{"compound": "amorphous Hf51Y35La14 oxide", "method": "r²SCAN+rVV10", "remark": "a learned potential made the glass", "ρ [g/cm3]": 7.410, "elastic modulus (E) [GPa]": 116, "⟨CN_cation⟩": 6.34, "average bond length d_avg [Å]": 2.229, "formation energy per atom [eV/atom]": -3.78}
{"compound": "GeSiAsTe glass (atomic ratio Ge:Si:As:Te = 30:10:11:49)", "method": "a learned potential", "ρ [g/cm3]": 4.999, "number density [atoms/nm³]": 31.57, "average coordination number": 2.97}